Computed values

formula  case  method  shortest Zr-O distance (center to ligand) [Å]  longest Zr-O distance (center to ligand) [Å]  Zr-N distance [Å]  smallest N-Zr-O angle [degrees]  largest N-Zr-O angle [degrees]  smallest O-Zr-O angle [degrees]
gaseous Zr(OMe)4(NHMe2)  name: (dimethylamine)tetramethoxozirconium  ωB97X-D3(BJ)  1.938  1.981  2.434  81  179  99